Simulation summary

| formula | symmetry | system | measured | method | remark | work function [eV] |
|---|---|---|---|---|---|---|
| orthorhombic Pt2GeSi (010) surface | Pmc21 | 11.9-Å-thick slab | - | LDA | - | 4.93 |
| Pb3SeTe2 | Immm | (001) surface, 6.7 Å film | - | PBEsol | - | 4.58 |
| Ti3Ag | P63/mmc | (0001) surface, 7.2 Å film | - | PBEsol | - | 4.37 |
| cubic SrB6 (strontium boride) | Pm-3m | (110)-oriented surface, 8.9-Å-thick slab | SrB6 (Pm-3m): work function = 2.67 eV (thermionic emitter) | HSE06 | doubtful | 4.97 |
| monoclinic Sn4Ge3 (001) surface | C2/m | 18.5-Å-thick slab | - | PBE | - | 4.15 |
| NbSe2 (niobium(IV) selenide) | - | 2D sheet | - | LDA | - | 5.78 |
| tetragonal MgSnS2 (110) surface | P4/mmm | 11.2-Å-thick slab | - | LDA | - | 3.86 |
| orthorhombic HfWO4 (010) surface | Cmmm | 10.5-Å-thick slab | - | PBE | - | 3.36 |
| orthorhombic NbWTe4 | Pmn21 | 2D sheet, 2L | - | PBE | - | 4.63 |
| monoclinic Hf4PdCd (100) surface | C2/m | 5.9-Å-thick slab | - | PBEsol | - | 3.31 |
| FeCo | - | thin (110)-oriented layer, roughly 10 Å in thickness, outermost Co sites occupied by Ti | - | PBEsol | doubtful | 4.53 |
| Ru2Al3 | - | thin (001)-oriented layer, roughly 14 Å in thickness, outermost Al sites occupied by Ti | - | PBEsol | - | 3.70 |
| orthorhombic TiWSi4 (110) surface | F222 | 4.0-Å-thick slab | - | PBEsol | - | 4.31 |
| Sc3RuC4 | Immm | (100) surface, 8.2 Å film | - | PBEsol | - | 3.62 |
| FeB-type manganese monoboride (001) surface | - | 6.1-Å-thick slab | - | r2SCAN | doubtful | 4.61 |
| tetragonal RhPb2 (101) surface | I4/mcm | 8.8-Å-thick slab | - | PBE | - | 3.99 |